{"formula": "monoclinic Ti2V4C5", "sg": "P2/m", "xc": "DFT-r2SCAN", "calculated band gap [eV]": 0.00}
{"formula": "rhombohedral K6Li4Ba5Mg5H30", "sg": "R-3m", "xc": "DD-RSH-CAM with spin-orbit coupling", "calculated band gap [eV]": 3.29}
{"formula": "monoclinic VO2(OH)·H2O", "sg": "Pc", "xc": "r²SCAN+rVV10", "calculated band gap [eV]": 2.55}
{"formula": "cubic CsSi", "sg": "P-43n", "xc": "DFT-HSE06", "calculated band gap [eV]": 2.20}
{"formula": "Cd4SnGe3N8", "sg": "P1", "xc": "DFT-r2SCAN", "calculated band gap [eV]": 1.03}
{"formula": "triclinic ZnInGa2AsS4", "sg": "P1", "xc": "r²SCAN+rVV10", "calculated band gap [eV]": 2.16}
{"formula": "ZrO(OH)2", "sg": "P21/c", "xc": "DD-r²SCANH with spin-orbit coupling", "calculated band gap [eV]": 7.26}
{"formula": "orthorhombic Nd3Mn4Sn4", "sg": "Immm", "xc": "DFT-r2SCAN", "remark": "4f levels left out", "calculated band gap [eV]": 0.00}